Calculated properties

At the r2SCAN+rVV10 level, a free-standing (111) film of 5 cation layers cut from polar orthorhombic (Pca21) Hf0.5Zr0.5O2 (polar axis c, Hf and Zr in alternate planes, at +3% biaxial strain, bare) (remark: not checked against measurements) shows a mean bond length of O bound to 2 cations (at the polarization's negative face) of 2.02 Å, a mean Bader charge of O bound to 2 cations (at the polarization's negative face) of -1.27 e, a mean bond length of O bound to 3 cations (at the polarization's negative face) of 2.18 Å, a mean Bader charge of O bound to 3 cations (at the polarization's negative face) of -1.34 e, a mean bond length of O bound to 4 cations (at the polarization's negative face) of 2.25 Å and a mean Bader charge of O bound to 4 cations (at the polarization's negative face) of -1.34 e.

At the r2SCAN+rVV10 level, a free-standing (101)-oriented film of polar orthorhombic HfO2 (Pmn21, 6 cation layers thick) (3.4 × 5.1 × 3.8 Å cell setting, bare surfaces identified by the as-cleaved polarization direction) (remark: not checked against measurements; the film left that phase as it relaxed, and what it became depends on the search) shows a mean bond length of O bound to 2 cations (at the polarization's positive face) of 2.02 Å, a mean Bader charge of O bound to 2 cations (at the polarization's positive face) of -1.27 e, a mean bond length of O bound to 3 cations (at the polarization's positive face) of 2.05 Å, a mean Bader charge of O bound to 3 cations (at the polarization's positive face) of -1.28 e, a mean bond length of O bound to 4 cations (at the polarization's positive face) of 2.23 Å and a mean Bader charge of O bound to 4 cations (at the polarization's positive face) of -1.36 e.

According to r2SCAN+rVV10, a slab model of the orthorhombic Pca21 ZrO2 (111) surface (free-standing, 10 cation layers) (bulk polarization along c, pristine surfaces) (remark: not checked against measurements) has a mean bond length of O bound to 2 cations (at the polarization's positive face) of 2.01 Å, a mean Bader charge of O bound to 2 cations (at the polarization's positive face) of -1.27 e, a mean bond length of O bound to 3 cations (at the polarization's positive face) of 2.18 Å, a mean Bader charge of O bound to 3 cations (at the polarization's positive face) of -1.34 e, a mean bond length of O bound to 4 cations (at the polarization's positive face) of 2.23 Å and a mean Bader charge of O bound to 4 cations (at the polarization's positive face) of -1.37 e.

At the r2SCAN+rVV10 level, a substrate-free ultrathin film of anatase-type TiO2 (parent space group I41/amd, (110) orientation, 10 cation layers) (no adsorbates) (remark: not checked against measurements) shows a mean bond length of O bound to 2 cations (at the surface) of 1.85 Å, a mean Bader charge of O bound to 2 cations (at the surface) of -1.08 e, a mean bond length of O bound to 3 cations (at the surface) of 1.95 Å and a mean Bader charge of O bound to 3 cations (at the surface) of -1.17 e.